Simulation summary

amorphous InGaZnO4 of low density (4.75 g/cm³), O atom (bonded to 1 In and 2 Zn at 1.86 to 2.05 Å), defect-free, quenched sample 1 by LAK on r2SCAN geometries (remark: such values missed their lab check; a learned potential made the glass) => C_Q (e²qQ/h) of ¹⁷O 3.92 MHz